r²SCAN+rVV10 run on tetragonal Tl2HgSiTe4 (I-42m) finished: formation energy = -0.3 eV/atom